{"formula": "alpha-SrSiO3", "sg": "No. 15", "xc": "HSE06", "lattice thermal conductivity in HSE06 at 300 K in the best direction [W/(m K)]": 2.88}